## Li2 Nb1 Te4 V1 (P$\bar{6}$m2)
r2SCAN results
lowest zone-centre optic mode frequency (negative when imaginary): 35.82 cm⁻¹

## ordered LuSe$_{0.8}$S$_{0.2}$ (I4/mmm)
r2SCAN results
atomic volume: 21.6 Å³ per atom

## Ba1 O2 Zn1 (P3$_{1}$21), under uniaxial strain of +2% in the [0001] direction
WC results
hole conductivity effective mass (directional harmonic mean): 2.192 m_e

## Ca1 La2 Nb2 O9 (I4/mmm)
PBE0 results
calculated min. direct gap: 4.005 eV

## C2 Hf1 Si1 (P6$_{3}$mc)
PET-OMAD-S (machine-learned potential) results
lowest zone-centre optic mode frequency (negative when imaginary): 46.93 cm⁻¹

## As1 Ba1 F1 Mg1 O4 (C2/c)
HSE06 results
calculated min. direct gap: 6.026 eV

## Al3 Pt1 Ti2 (P6$_{3}$/mmc)
LDA results
remark: doubtful: it includes the strain energy of another functional's geometry
formation enthalpy: -0.67 eV/atom

## Al1 Co2 Fe1 (P4/mmm)
PBEsol+DMFT results
largest screened d-shell local moment in the paramagnetic phase: 2.405 Bohr magnetons
highest instantaneous on-site magnetic moment of the d electrons: 2.655 Bohr magnetons

## Al1 Ba2 Nb1 O6 (Fm$\bar{3}$m)
HSE06 results
remark: doubtful
hole conductivity effective mass (directional harmonic mean): 1.200 m_e

## Ag2 Cu1 Fe1 O8 P2 (P$\bar{4}$), under uniaxial strain of -1.5% in the [001] direction
PBEsol results
total magnetic moment per atom: 0.36 μ_B/atom

## Al2 C5 Mo2 Ru1 (R3m)
SevenNet-0 (machine-learned potential) results
lowest zone-centre optic mode frequency (negative when imaginary): -84.03 cm⁻¹

## C5H5Cl3Ti (P21/m), at 1.5 GPa
rVV10 results
remark: doubtful
hole conductivity effective mass (directional harmonic mean): 3.744 m_e

## Ge1 Ir1 (P6$_{3}$mc)
RPA@r²SCAN results
total energy with respect to the Pnma structure: 663.9 meV/atom

## In2Ga2Te3Se3 (Cm)
AK13 results
remark: doubtful
hole conductivity effective mass (directional harmonic mean): 0.585 m_e

## Al1 Ba1 Br6 (Fm$\bar{3}$m), constrained to the CaAlBr$_{6}$ lattice
HSE06 results
DOS within ~0.2 eV of E$_{F}$: 0.937 states/eV per atom

## rock salt HgS
vdW-DF3-opt1 results
formation enthalpy: -0.12 eV/atom
lab value: HgS (phase not stated): formation enthalpy -13.9 kcal/mol (298 K)

## SrZnBiSb (I4/mmm)
HSE06 results
atomic volume: 29.1 Å³ per atom

## K3MoS4 (I-43m)
r2SCAN results
cell length a: 7.695 Å
crystallographic density D$_{x}$: 2.489 g cm⁻³
⟨d$_{NN}$⟩: 2.583 Å

## Co2 Fe1 Mn1 Ni1 (Fmm2)
PBEsol results
total magnetic moment per atom: 1.46 μ_B/atom

## S2 V1 (R3m), constrained to the TaS$_{2}$ lattice
vdW-DF-cx results
total magnetic moment per atom: 0.25 μ_B/atom

## Mg2AlSi2 (Immm), -1.6% uniaxial strain along [010]
PBEsol results
calculated energy gap: 0.00 eV

## Hf1 Pt1 S4 (P1), at p = 6 GPa
r²SCAN+D3(BJ) results
maximum first-shell Hf–neighbour separation r$_{max}$: 2.562 Å
volume strain ε$_{V}$: -11.23 %

## YbCuIn2 (Cmcm)
MACE-MPA-0 (machine-learned potential) results
remark: without LO-TO splitting
top zone-centre optical mode: 160 cm⁻¹

## Cr3Rh13 (Amm2), at 16 GPa
PBEsol results
remark: doubtful
cell length a: 7.341 Å
lattice parameter b: 7.362 Å
unit-cell edge length c: 7.405 Å
crystallographic density D$_{x}$: 12.40 g cm⁻³
⟨d$_{NN}$⟩: 2.544 Å
shortest Rh nearest-neighbour distance: 2.511 Å

## Ga2 Te3 (Fddd)
r2SCAN results
DOS within ~0.4 eV of E$_{F}$: 0.499 states/eV per atom

## MgBeCd2Te4 (P3m1)
HSE06 results
formation enthalpy: -0.60 eV/atom

## CH$_{4}$N$_{2}$Te (P2$_{1}$2$_{1}$2), at p = 0.5 GPa
HSE06+D3 results
remark: doubtful
m$_{e}$*: 1.42 m_e

## Li4 O5 U1 (I4/m), (001) in-plane biaxial strain of +2.25%, no out-of-plane cell relaxation
DD-r²SCANH results
calculated min. direct gap: 5.147 eV

## lime (CaO), under uniaxial strain of +2.4% in the [110] direction
TM results
calculated min. direct gap: 3.901 eV
lab value: unstrained CaO (NaCl structure, Fm-3m): smallest direct gap 6.88 eV (2 K, at X)

## Co1 Ni1 Ta4 (Cccm)
PET-OMat-S (machine-learned potential) results
bulk modulus B: 209 GPa

## FeNi9Cu2 (P4/mmm), +2.4% uniaxial strain along [001]
r2SCAN results
cell length a: 3.480 Å
unit-cell edge length c: 10.73 Å
crystallographic density D$_{x}$: 9.090 g cm⁻³
⟨d$_{NN}$⟩: 2.461 Å
shortest Fe nearest-neighbour distance: 2.461 Å
maximum first-shell Fe–neighbour separation r$_{max}$: 2.487 Å

## Y3Pd2Ga7 (R-3m)
MACE-MPA-0 (machine-learned potential) results
lowest zone-centre optic mode frequency (negative when imaginary): 37.73 cm⁻¹